Crystal & Symmetry & Functional & Result & experiment \\
\hline
Sr2BiV3O11 & P-1 & r²SCAN & DOS effective mass m$_d$* of the conduction band 7.0 m_0; effective density of states in the conduction band at room temperature 4.6e+20 per cm³; E$_{CB2}$ − E$_{CB1}$ 0.05 eV; effective mass of holes 6.8 m_0; DOS effective mass m*$_{DOS}$ (holes) 5.9 m_0; valence band effective density of states N$_v$ at room temperature 3.6e+20 per cm³ & - \\
Ag$_2$S & Cmcm, No. 63 & r2SCAN shifted to the HSE06 gap & static refractive index n(0) 2.77; optical permittivity ε$_{opt}$ 7.66; real part of the complex refractive index at 589 nm 3.11; long-wavelength birefringence 0.221; birefringence value (Δn) at λ = 589 nm 0.399; energy at which direct absorption first reaches 1 per micrometre 2.27 eV & Ag2S (P21/c): refractive index = 3.55 (at 589 nm) \\
Ni$_2$HfGe & P6$_3$/mmc, No. 194 & r²SCAN & B$_0$ 184 GPa & - \\
W$_2$Ga$_3$Al$_4$ & C2/m, No. 12 & r²SCAN & cell volume per atom 15.0 A^3/atom & - \\
PdPtIn$_2$ & Fm$\bar{3}$m, No. 225 & r²SCAN & electronic density of states at the Fermi level N(E$_F$) 0.31 per eV per atom & - \\
Tl$_2$NpI$_2$Cl$_4$ & C2/m, No. 12 & HSE & calculated minimum direct band gap 2.49 eV & - \\
BaZn$_3$ScGaO$_7$ & P6$_3$mc, No. 186 & r2SCAN+SOC & valence-band spin splitting Δ$_v$ 0.00 meV; SOC-induced conduction-band spin splitting 0.00 meV & - \\
KYZnCl$_6$ & P$\bar{3}$1c, No. 163 & r2SCAN+rVV10 & principal EFG component V$_{zz}$ at the K site -0.50 ×10²¹ V/m²; asymmetry parameter η of the K EFG tensor 0.00; abs(C$_Q$) for K 0.733 MHz; maximum potassium nuclear quadrupole resonance (NQR) frequency 0.366 MHz; principal EFG component V$_{zz}$ at the Y site 1.73 ×10²¹ V/m²; asymmetry parameter η of the Y EFG tensor 0.00 & - \\
LaSnSb$_3$ & Pbcm, No. 57 & r2SCAN+rVV10 & principal EFG component V$_{zz}$ at the La site 1.97 ×10²¹ V/m²; asymmetry parameter η of the La EFG tensor 0.98; abs(C$_Q$) for La 9.81 MHz; maximum lanthanum nuclear quadrupole resonance (NQR) frequency 1.88 MHz; principal EFG component V$_{zz}$ at the Sn site -6.38 ×10²¹ V/m²; asymmetry parameter η of the Sn EFG tensor 0.72 & - \\
EuAl$_2$Ge & Pnma, No. 62 & r²SCAN & maximum sphere-projected spin moment 6.82 μB; total energy of the lowest non-AM ordering minus that of the lowest AM ordering -8.3 meV per magnetic atom & - \\
Na$_2$In$_2$B$_2$P$_4$O$_{16}$(OH)$_2$ & P2$_1$/c, No. 14 & r²SCAN & energy above the convex hull 0.0 meV per atom; cohesive energy (E$_{coh}$) 5.23 eV/atom; density 3.53 g/cm^3 & Na2In2B2P4O16(OH)2 (monoclinic): density = 3.513 g/cm³ (calculated from X-ray cell) \\
LaRh$_2$In & P4/mmm, No. 123 & r²SCAN & hyperbolic bandwidth 0.00 eV; mean imaginary part of the interband dielectric function from 800 to 2500 nm 38 & - \\